With PBEsol+DMFT, we obtain for Co3Cr2Ir3 (Fmmm, no. 69) (+0.75% uniaxial strain along [100]) a largest lasting moment of a d shell in the paramagnet of 0.879 μB, a largest instantaneous moment of a d shell of 2.219 μB and a mass enhancement of the quasiparticles of 1.686.

With PET-OMat-S (machine-learned potential), we obtain for CSi11Sn2 (Imm2, no. 44) a lowest optical phonon at the zone centre (negative if imaginary) of 51.14 cm⁻¹.